r2SCAN meta-GGA run on rhombohedral SrPd2In (11-20) (space group #166), slab thickness = 11.5 Å finished: surface energy per unit area = 0.96 J m-2
HSE06 hybrid DFT run on orthorhombic ScTa6Nb2 (space group #71) finished: calculated energy gap = 0.00 eV
HSE06 hybrid DFT run on monoclinic In2Ga2PAs3 (space group #6) finished: calculated widest DOS gap near the Fermi level EF = 0.919 eV, calculated HOMO-LUMO energy gap ΔEHL = 0.919 eV
PBEsol+D3(BJ) run on monoclinic InAlPSb (010) (space group #9), slab thickness = 8.5 Å finished: electron affinity = 3.85 eV
r2SCAN meta-GGA run on monoclinic CaAuZn3 (space group #15), neutral V_{Au} defect, 30-atom cell, μi = μi(pure element) finished: formation energy E_f = 1.74 eV
PET-MAD-S 1.6 (machine-learned potential) run on chalcopyrite CuAlSe2 (space group #122), Sn_{Cu} defect, 1 of 10 replaced finished: substitutional energy = 1.88 eV
r2SCAN meta-GGA run on tetragonal Ge4Sn4SeSTe6 (space group #107) finished: ΔEf = -0.15 eV/atom
AM05+U run on TiO2-II (space group #60), Ag_{Ti} defect, Ag doping level: 25% (remark: doubtful: the moment doesn't fit the electron count, so bands are partly filled on this k-mesh) finished: total magnetization of the cell = 0.761 Bohr magnetons, largest single-site spin moment (m_max) = 0.232 Bohr magnetons
HSE06 hybrid DFT run on cubic Ba2FeTaO6 (space group #225), neutral Fe_{Ta} defect, 40-atom cell, μi = μi(pure element) (remark: not the ground state; doubtful: it includes the strain energy of another functional's geometry) finished: formation energy E_f = 8.42 eV
r2SCAN meta-GGA run on rhombohedral Mn2TiCrTe6 (space group #146) finished: DOS within ~0.4 eV of EF = 0.511 states/eV per atom, spin polarization near EF = 13.61 %, largest single-site spin moment (m_max) = 4.292 Bohr magnetons
BLYP+D3 run on HP2-SiS2 (remark: doubtful: it includes the strain energy of another functional's geometry) finished: ΔEf = -0.86 eV/atom; vs measured: SiS2 (Ibam): formation enthalpy = -250.6 kJ/mol (298 K)
r2SCAN meta-GGA run on tetragonal Sc5GaN6 (space group #123) finished: a-axis length = 3.170 angstrom, c-axis lattice parameter = 13.36 angstrom
GGA-PBEsol run on M'-type YTaO4, Nb_{Y} defect, 1 of 4 replaced finished: total magnetization of the cell = 2 Bohr magnetons, largest single-site spin moment (m_max) = 0.983 Bohr magnetons
r2SCAN meta-GGA run on monoclinic Ag2Au3In (space group #5) finished: mean atomic volume = 18.1 Å³/atom
GGA-PBEsol run on orthorhombic V2NiRu7Si6 (space group #42) finished: mean Ni–neighbor distance (14 nearest neighbors) = 2.687 angstrom
r2SCAN meta-GGA run on tetragonal FeBi2 (space group #140) finished: net magnetization = 0.87 μB per atom
TASK run on SnSiGe2 (space group Pmc21), (010) surface, 21.3 Å film, hydrogen-capped finished: E_vac − E_VBM = 4.20 eV
HSE06 hybrid DFT run on tetragonal Sr5Au2O8 (space group #139) finished: ⟨dNN⟩ = 2.196 angstrom, a-axis length = 8.324 angstrom, c-axis lattice parameter = 6.543 angstrom, mean Sr–neighbor distance (8 nearest neighbors) = 2.664 angstrom
BEEF-vdW run on tetragonal Y2Ru3CoSi4 (space group #115) finished: DOS within ~0.4 eV of EF = 0.489 states/eV per atom
AM05 run on tetragonal Na2HgSnSe4 (100) (space group #82), slab thickness = 13.5 Å (remark: doubtful: it includes the strain energy of another functional's geometry) finished: surface energy per unit area = 0.20 J m-2
DFT-LDA run on cubic Mn3Co (space group #221) (remark: doubtful) finished: DOS within ~0.4 eV of EF = 1.393 states/eV per atom
GGA-PBEsol run on trigonal Zr4TiNbN6 (space group #156), neutral V_{Ti} defect, 48-atom cell, μi = μi(pure element) finished: formation energy E_f = 3.32 eV
r2SCAN meta-GGA run on HfMoSn2Se8, Ga_{Sn} defect in a sheet, 1 of 6 replaced (remark: doubtful: the cells may differ in a second way, such as a distortion that only some of them made, so their differences needn't come from the stated change) finished: substitutional energy = -0.10 eV
GGA-PBEsol run on tetragonal LiCd2AlSe4 (space group #82), Sn_{Al} defect, 1 of 5 replaced finished: substitutional energy = 2.02 eV
r²SCAN+rVV10 run on Sr3Ni3Ga4 (space group R3m), (11-20) surface, 5.1 Å film (remark: doubtful: it includes the strain energy of another functional's geometry) finished: surface energy per unit area = 1.18 J m-2
DFT-LDA run on trigonal NbW2MoTe8 (space group #156), neutral Nb_{Te} defect (site 4 of 8), 36-atom simulation cell finished: DOS within ~0.4 eV of EF = 0.343 states/eV per atom
GGA-PBEsol run on rhombohedral Mg3Rh3In (space group #166), neutral Rh_{Mg} defect, 28-atom simulation cell finished: DOS within ~0.4 eV of EF = 0.472 states/eV per atom
GGA-PBEsol run on monoclinic Ga5AlAs3Sb3 (space group #6), Fe_{Ga} defect (site 3 of 5), 1 of 10 replaced (remark: doubtful: the moment doesn't fit the electron count, so bands are partly filled on this k-mesh) finished: total magnetization of the cell = 3.212 Bohr magnetons, largest single-site spin moment (m_max) = 2.622 Bohr magnetons
HSE06 hybrid DFT run on tetragonal Ca2Pt4CuSi3 (space group #115) finished: DOS within ~0.4 eV of EF = 0.426 states/eV per atom
PET-OMat-S (machine-learned potential) run on tetragonal Co2Zn2Ga (space group #127) finished: lowest optical phonon frequency at Γ (imaginary shown as negative) = 92.71 cm⁻¹
r²SCAN+SOC run on RuB2 (space group Pmmn), Nb substituting for Ru, 1 in 8 finished: DOS within ~0.4 eV of EF = 0.196 states/eV per atom
r²SCAN+rVV10 run on monoclinic BaCuCrS3 (space group #11) (remark: doubtful: it includes the strain energy of another functional's geometry) finished: ΔEf = -1.40 eV/atom